orthorhombic Sr<sub>2</sub>Ga<sub>5</sub>Sn in Cmcm, no. 63 by r2SCAN => mean interband ε2 from 800 to 2500 nm 30
tetragonal Mg<sub>2</sub>Ir<sub>4</sub>In<sub>2</sub>B in I4/mmm, no. 139 by r2SCAN => mean interband ε2 from 800 to 2500 nm 15
orthorhombic Zr<sub>2</sub>GaP in Cmcm, no. 63 by r2SCAN => mean interband ε2 from 800 to 2500 nm 29
hexagonal Ir<sub>2</sub>Sn<sub>3</sub> in P6<sub>3</sub>/mmc, no. 194 by r2SCAN => mean interband ε2 from 800 to 2500 nm 24
orthorhombic NbNiRuRh in Pmmm, no. 47 by r2SCAN => mean interband ε2 from 800 to 2500 nm 44
orthorhombic HfCu<sub>5</sub>Al<sub>7</sub> in Imm2, no. 44 by r2SCAN => mean interband ε2 from 800 to 2500 nm 45
PtRhTe2 in Amm2 by r2SCAN => mean interband ε2 from 800 to 2500 nm 31
hexagonal Hf<sub>4</sub>AuAlC<sub>2</sub> in P-6m2, no. 187 by r2SCAN => mean interband ε2 from 800 to 2500 nm 26
orthorhombic VWCr in Cmcm, no. 63 by r2SCAN => mean interband ε2 from 800 to 2500 nm 47
hexagonal ScRhAs in P-62m, no. 189 by r2SCAN => mean interband ε2 from 800 to 2500 nm 17
Ag4AuSn in Amm2 by r2SCAN => mean interband ε2 from 800 to 2500 nm 57
Ba2Pd6GeTe in C2/m by r2SCAN => mean interband ε2 from 800 to 2500 nm 21
LaRhPdSb2 in P4/nmm by r2SCAN => mean interband ε2 from 800 to 2500 nm 23
orthorhombic TiRh<sub>8</sub>Sn<sub>2</sub> in Immm, no. 71 by r2SCAN => mean interband ε2 from 800 to 2500 nm 68
hexagonal ScTi<sub>5</sub> in P-62m, no. 189 by r2SCAN => mean interband ε2 from 800 to 2500 nm 38
Nb3AlN in Cmcm by r2SCAN => mean interband ε2 from 800 to 2500 nm 36
monoclinic Ca<sub>3</sub>Ga<sub>2</sub>Al<sub>4</sub> in C2/m, no. 12 by r2SCAN => mean interband ε2 from 800 to 2500 nm 31
Zr6Ru5Zn in Immm by r2SCAN => mean interband ε2 from 800 to 2500 nm 38
orthorhombic MoRh<sub>6</sub>Zn<sub>5</sub> in Cmmm, no. 65 by r2SCAN => mean interband ε2 from 800 to 2500 nm 38
orthorhombic MgZr<sub>5</sub>Zn<sub>6</sub> in Immm, no. 71 by r2SCAN => mean interband ε2 from 800 to 2500 nm 32
tetragonal Fe<sub>2</sub>GaAl in I4/mmm, no. 139 by r2SCAN => mean interband ε2 from 800 to 2500 nm 23
hexagonal Zr<sub>3</sub>NiIrAuAl<sub>3</sub> in P-6, no. 174 by r2SCAN => mean interband ε2 from 800 to 2500 nm 33
Ca4MgZnIn2 in R-3m by r2SCAN => mean interband ε2 from 800 to 2500 nm 30
La2RhCuZn4 in Amm2 by r2SCAN => mean interband ε2 from 800 to 2500 nm 34
orthorhombic Ti<sub>2</sub>VRh<sub>5</sub> in Pbam, no. 55 by r2SCAN => mean interband ε2 from 800 to 2500 nm 45
tetragonal TiCuP<sub>2</sub> in P4/nmm, no. 129 by r2SCAN => mean interband ε2 from 800 to 2500 nm 24
orthorhombic La<sub>3</sub>Cu<sub>4</sub>P<sub>4</sub> in Immm, no. 71 by r2SCAN => mean interband ε2 from 800 to 2500 nm 21
ScRuGe in Pnma by r2SCAN => mean interband ε2 from 800 to 2500 nm 25
hexagonal Ti<sub>5</sub>Ge<sub>3</sub>C in P6<sub>3</sub>/mcm, no. 193 by r2SCAN => mean interband ε2 from 800 to 2500 nm 28
tetragonal LaAgGa<sub>2</sub>Al<sub>4</sub> in P4/mmm, no. 123 by r2SCAN => mean interband ε2 from 800 to 2500 nm 41
orthorhombic Cr<sub>3</sub>Rh<sub>2</sub>Ir<sub>3</sub> in Immm, no. 71 by r2SCAN => mean interband ε2 from 800 to 2500 nm 70
trigonal YHfCu<sub>2</sub>Sn<sub>2</sub> in P-3m1, no. 164 by r2SCAN => mean interband ε2 from 800 to 2500 nm 24